First-principles data

gas-phase reaction InH2(NH2) → InH(NH2) + H by PBE0-D3(BJ) -> In-H distance to the leaving ligand in the reactant 1.713 Å, total Wiberg-Mayer bond order to the leaving ligand 0.93, relaxed force constant of the bond that breaks 196 N/m, Bader charge on the leaving ligand in the reactant -0.35 e, electronic dissociation energy to unrelaxed fragments 306 kJ/mol
wurtzite AlN (P63mc), Li on Al's site, neutral, 2 unpaired electrons, 1e20 defects/cm³ by r²SCAN + T-matrix and Boltzmann transport (remark: this method missed its lab check; leaves out scattering by the defect's spin or reorientation; the change in the bonds probably reaches beyond the atoms calculated; rough, as its electronic state depends on the k-points) -> lattice thermal conductivity at 300 K (perpendicular to c) 142 W/(m K), lattice thermal conductivity at 300 K (along c) 136 W/(m K)
α-cristobalite SiO$_2$(101) slab with single (Q3) silanols at a coverage of 4.9 nm⁻², reacted HCHO (turned into CH3O2 (with OH from the slab, on Si)), adsorbed at an areal density of 0.61/nm² by r²SCAN on r²SCAN+rVV10 geometries (remark: other products may be lower) -> shift of the vacuum level by the adsorbate (relative to the adsorbate-free surface) -0.11 eV
gas-phase reaction Al(MeCp)I2 → AlHI2 + cyclo[C(CH2)CHCHCHCH] by optB88-vdW//PBE0-D3(BJ) (remark: not checked against measurements) -> reaction enthalpy at 298 K 174.4 kJ/mol
InGaZnO4 (P2/m), W on In's site next to a vacancy of In, Ga and Zn ordered in rows, charge +1, spin 1/2, on the In site with 6 O at a mean 2.19 Å and the In site with 6 O at a mean 2.19 Å, about C1 symmetry, nucleus: In with 6 O at 2.14 to 2.22 Å, 5.06 Å from the atom with the most spin by DFT-HSE06 (remark: the isotropic part lacks core polarization) -> isotropic ¹¹⁵In hyperfine coupling a -5.49 MHz, axial ¹¹⁵In hyperfine coupling b (A∥ = a + 2b) 0.28 MHz
gas-phase dissociation YCp2⁻ → YCp⁻ + Cp by ωB97M-V//ωB97X-D3(BJ) (remark: not checked against measurements; spin-contaminated) -> dissociation energy at 0 K 4.09 eV
bare Ru(0001), reaction [C2H3O2]* + AlMe3 → Me* + [C2H3O2]AlMe2* (AlMe3 = trimethylaluminium) at a full inhibitor layer of acetic acid (bound by AcOH → C2H3O2* + ½ H2; 7.6 per nm²), 1.57 nm² cell, gas at 10 Pa by transition-state theory on rev-vdW-DF2//r²SCAN+rVV10 (remark: not checked against measurements; a chelated product may be lower; the product can fall back, so it assumes a further step that takes 1 s; with estimated vibrations) -> log10 of the net rate per site in s⁻¹, ignoring competing reactions (150 °C) -14.3, log10 of the net rate per site in s⁻¹, ignoring competing reactions (250 °C) -11.8, log10 of the net rate per site in s⁻¹, ignoring competing reactions (350 °C) -10.1
isolated neutral O–Hg atom pair, lowest electronic state found, head-on collision, vs. center-of-mass energy by scalar-relativistic r²SCAN (remark: not checked against measurements) -> distance of closest approach (at 1 eV) 1.624 Å, distance of closest approach (at 3 eV) 1.514 Å, distance of closest approach (at 10 eV) 1.347 Å, distance of closest approach (at 30 eV) 1.158 Å, distance of closest approach (at 100 eV) 0.923 Å, distance of closest approach (at 300 eV) 0.707 Å
dissociative electron capture by AsH(NH$_2$) in the gas phase giving AsH + NH$_2$⁻ by r²SCAN-D4//ωB97X-D3(BJ) (remark: not checked against measurements) -> thermochemical threshold energy at 0 K 2.12 eV
decomposition of surface-bound HCOOH to surface-bound COOH and hydrogen adatom on Mo(111) by harmonic transition-state theory on r²SCAN+rVV10//rev-vdW-DF2 (remark: the same calculation in rev-vdW-DF2 missed its lab check on barriers) -> log10 of the forward rate constant in s⁻¹ (200 °C) 9.9, log10 of the forward rate constant in s⁻¹ (300 °C) 10.4, log10 of the forward rate constant in s⁻¹ (400 °C) 10.7, log10 of the backward rate constant in s⁻¹ (300 °C, per site at unit coverages) 5.5, log10 of the reaction probability per collision from the gas (300 °C) 0.0
NiSi2 (Fm-3m), free-standing 1.97 nm diameter [110] nanowire, 89 atoms per repeat, as Ni30Si59, 300 K, current along the wire by DFT-r2SCAN (remark: not checked against measurements; the k-mesh may miscount a channel) -> ballistic conductance (Fermi level shifted by -0.2 eV) 17.9 G₀, ballistic conductance (Fermi level shifted by -0.1 eV) 20.1 G₀, ballistic conductance (Fermi level shifted by +0.1 eV) 19.4 G₀, ballistic conductance (Fermi level shifted by +0.2 eV) 19.2 G₀
F⁻-mediated hydrolysis of the Si–O linkage in the SiO$_2$ model compound Si(OH)$_2$F-OSiH$_3$ under aqueous conditions, 3 added explicit waters, c(etchant) = 1 mol/L, along the associative path by DLPNO-CCSD(T)/CBS//B3LYP-D4 plus ωB97M-V/SMD solvation (remark: this method missed its lab check; the change with temperature is unreliable) -> log10 of the Eyring rate per bond in s⁻¹ (80 °C, 1 mol/L of etchant) 4.4
Zr-doped anatase TiO$_2$ (1 Zr replacing Ti per 16 f.u.), stress-free, space group P-4m2, the ideal anatase cell's axes a ≤ b, single domain at 0 K and fixed strain by DFT (LDA) (remark: the same calculation in r2SCAN+rVV10 missed its lab check) -> permittivity between fields of ±1 MV/cm (along b) 56.1, polarization induced by 1 MV/cm (along b) 4.88 μC/cm², energy density stored at 1 MV/cm (along b) 2.42 J/cm³
non-crystalline In–Ga–Zn oxide with [In]:[Ga]:[Zn] = 1:1:2, O vacancy (charge +1; the missing O was bonded to 1 In, 1 Ga and 2 Zn; nearest metals Zn at 1.7 Å, Zn at 2.0 Å, In at 2.3 Å, Ga at 2.9 Å and Ga at 3.7 Å) by DFT-r2SCAN (remark: not checked against measurements; a learned potential made the glass; this form is never the stable one in HSE06) -> standard deviation of the whole ESR pattern from In, Ga and H hyperfine splittings 17.0 mT, standard deviation of the whole ESR pattern from In, Ga and H hyperfine splittings (without the nucleus that adds most) 14.0 mT, participation ratio of the spin (as a share of a cell of about 160 atoms) 0.060
an isolated pair of neutral Zr and I atoms, lowest electronic state found, the interaction energy over the bare nuclei's repulsion by scalar-relativistic r²SCAN (remark: not checked against measurements) -> screening function (0.35 Å apart) 0.0952, screening function (0.4 Å apart) 0.0746, screening function (0.45 Å apart) 0.0601, screening function (0.5 Å apart) 0.0497, screening function (0.6 Å apart) 0.0345, screening function (0.7 Å apart) 0.0236
the gas-phase dissociative electron attachment e⁻ + TiH3 → TiH2 + H⁻ by CCSD(T)//ωB97X-D3(BJ) (remark: not checked against measurements) -> thermochemical threshold energy at 0 K 1.93 eV
*SiClOCH$_3$ → *CH$_3$O + *SiCl on the Si-terminated (10-12) facet of TaSi$_2$ by RPBE//rev-vdW-DF2 -> activation barrier from the adsorbed reactant 0.01 eV
Si, divacancy (V2) (VSi–VSi), N↑ − N↓ equivalent to 0 μB at q = 0 and 1 μB at q = -1 by DD-r²SCAN (remark: may be a broken-symmetry spin state; the spin is unsure; such values missed their lab check) -> relaxation energy (charge 0, from the geometry of charge -1) 0.20 eV, Huang Rhys factor (charge 0, from the geometry of charge -1) 15, effective phonon energy (charge 0, along the 0/-1 configuration coordinate) 14 meV, relaxation energy (charge -1, from the geometry of charge 0) 0.17 eV, Huang Rhys factor (charge -1, from the geometry of charge 0) 13, effective phonon energy (charge -1, along the 0/-1 configuration coordinate) 13 meV
one H atom captured by and sitting in an O vacancy of amorphous Ga$_2$O$_3$, defect charge -1, H bridging two Ga at 1.64 and 1.81 Å, H to nearest O 2.35 Å by DFT-r2SCAN (remark: a learned potential made the glass; this method's wavenumbers just missed their lab check) -> highest harmonic wavenumber of H 1643 cm-1, Bader charge of H -0.48 e
MgO (Fm-3m), Nb on Mg's site, in its lowest form at each charge by DD-r²SCAN (remark: the supercell may bias an open shell's anisotropy; not checked against measurements) -> slope of the formation energy with tensile biaxial strain in the (001) plane (charge +1, Fermi level at the valence band top, minimum over orientations) -124 meV/%, slope of the formation energy with tensile biaxial strain in the (001) plane (charge +1, Fermi level at the valence band top, maximum over orientations) -85 meV/%, slope of the formation energy with tensile strain under uniaxial stress along [110] (charge +1, Fermi level at the valence band top, minimum over orientations) -58 meV/%, slope of the formation energy with tensile strain under uniaxial stress along [110] (charge +1, Fermi level at the valence band top, maximum over orientations) -40 meV/%
AlEt3 adsorbed on TiN(111), with a full layer of O in the places of the next N, and H on one O in three, coverage 1.08 per nm², intact by rev-vdW-DF2 (remark: an idealized termination) -> shortest bond from adsorbate Al to surface O 1.94 Å
intermediate 2 of Si(NH$_2$)$_2$(OH)-NHSiH$_3$ + H2O (Si–N scission, H$_2$SO$_4$-assisted, aqueous, silicon nitride cluster model), 3 further explicit waters, etchant at 1 mol/L, its parts already together, associative path; at this point: adduct by B3LYP-D4/C-PCM -> Si-N distance (bond to the leaving group) 1.722 Å
gas-phase electron-impact dissociative ionization e + Ir(CO)$_2$ → Ir(CO)⁺ + CO + 2e by B2GP-PLYP-D3(BJ)//ωB97X-D3(BJ) (remark: not checked against measurements) -> thermochemical threshold energy at 0 K 10.85 eV
bare RuAl(110), C atom (bonded to 3 H and N; one of 6 alike) of intact adsorbed Ta(NMe2)5, coverage 1.00 per nm² by r²SCAN ΔSCF on r²SCAN+rVV10 geometries (remark: not checked against measurements; at best metastable, as a reacted form is lower) -> core-level C 1s binding-energy shift (relative to C bonded to 3 H and N in gaseous Ta(NMe2)5, after adding the adsorbate-free surface's work function) -0.39 eV, initial-state part of the C 1s shift (relative to C bonded to 3 H and N in gaseous Ta(NMe2)5, after adding the adsorbate-free surface's work function) 1.55 eV, final-state (screening) part of the C 1s shift (relative to C bonded to 3 H and N in gaseous Ta(NMe2)5, after adding the adsorbate-free surface's work function) -1.94 eV
amorphous WO$_3$ slab with a surface OH density of 4.1 per nm², modeling the native oxide on tungsten, reaction pyridine → C5H5N(H)* (in which the surface's O-H bond parts, with what it took from the surface in brackets), 1.46 nm² periodic slab, gas held at 10 Pa by transition-state theory on HSE06-D3(BJ)//r²SCAN+rVV10 (remark: r2SCAN+rVV10 missed its lab check on sticking probabilities; no saddle was found; one patch of a glass that a learned potential made; the product can fall back, so it assumes a further step that takes 1 s) -> log10 of the net rate per site in s⁻¹, ignoring competing reactions (150 °C) 3.4, log10 of the net rate per site in s⁻¹, ignoring competing reactions (250 °C) 0.4, log10 of the net rate per site in s⁻¹, ignoring competing reactions (350 °C) -1.6, log10 of the net rate per site in s⁻¹, ignoring competing reactions (450 °C) -3.1
amorphous Si$_3$N$_4$ with 4.3 NH$_2$ and 4.3 NH per 100 Å² of surface, reaction Ru(C6H6)(chd) → Ru(C6H6)* + chd (Ru(C6H6)(chd) = (benzene)(1,3-cyclohexadiene)ruthenium) at a full inhibitor layer of acetylacetone (enol) (bound by Hacac + NH2* → C5H7O2* + NH3; 3.4 per nm²), cell footprint 1.16 nm² by r²SCAN+rVV10 (remark: not checked against measurements; a structure isn't fully relaxed; from a constrained structure, not a true saddle; its edge-sharing tetrahedra may be unusually reactive; one patch of a glass that a learned potential made; other bonds change too; the slab has a lower form) -> transition-state energy (relative to the separated reactants) 6.62 eV, activation barrier (from the adsorbed state) 7.24 eV, shift of the transition-state energy by the inhibitor (inhibited less uninhibited surface, each at its best site) 4.80 eV
NiBi3 (Pnma), r2SCAN structure, axes b < a < c by HSE06 + Boltzmann transport with a constant mean free path (remark: the same calculation in r2SCAN missed its lab check; without dispersion, so weakly bound layers or chains may lie too far apart; a component's sign depends on the scattering that is assumed; so anisotropic that a polycrystal's value can lie far from the mean) -> ordinary weak-field Hall coefficient at 295 K (negative if electron-like) (field along a) 3.58 ×10⁻¹⁰ m³/C, ordinary weak-field Hall coefficient at 295 K (negative if electron-like) (field along b) 2.49 ×10⁻¹⁰ m³/C, ordinary weak-field Hall coefficient at 295 K (negative if electron-like) (field along c) 5.25 ×10⁻¹⁰ m³/C, ordinary weak-field Hall coefficient at 295 K (negative if electron-like) (averaged over directions) 3.77 ×10⁻¹⁰ m³/C
reactant complex of the gas-phase reaction Si(CH3)2(N(CH3)2)2 + Si(OH)(CH3)(OSiH3)2 → Si(CH3)(OSiH3)2(OSi(CH3)2(N(CH3)2)) + HN(CH3)2, singlet; second reactant: a molecular model of a silanol beside a methyl; surface modeled: a low-k organosilicate by PW6B95-D3(BJ)//ωB97X-D3(BJ) (remark: not checked against measurements) -> enthalpy at 298 K relative to the separated reactants -45.7 kJ/mol
the gas-phase dissociative ionization e⁻ + Ni(C2H4)(CO)3 → Ni(C2H4)(CO)2 + CO⁺ + 2 e⁻ by PBE0-D3(BJ)//ωB97X-D3(BJ) (remark: not checked against measurements) -> thermochemical threshold energy at 0 K 14.67 eV
gas-phase reaction BiHCl2 → BiCl2 + H by a collision-limit estimate on ωB97M-V//PBE0-D3(BJ) (remark: not checked against measurements) -> log10 of an upper bound on the high-pressure rate constant in s⁻¹ (200 °C) -7.9, log10 of an upper bound on the high-pressure rate constant in s⁻¹ (300 °C) -3.7, log10 of an upper bound on the high-pressure rate constant in s⁻¹ (400 °C) -0.7
W(110)/NiAl(110) interface (bcc W, CsCl-type NiAl), lower crystal first, 6:4 ratio of surface cells, max. strain 2.2%, 16° between close-packed directions of adjacent crystals by DFT-r2SCAN (remark: this method missed its lab check; an idealized interface) -> work of adhesion (between the lower W and the upper NiAl) 4.01 J/m²
splitting of CHOH* into co-products CH* and OH* on the (111) face of rhodium by r²SCAN+rVV10//rev-vdW-DF2 (remark: the same calculation in rev-vdW-DF2 missed its lab check; the slab's lower magnetic state isn't used) -> activation barrier from the adsorbed reactant 0.52 eV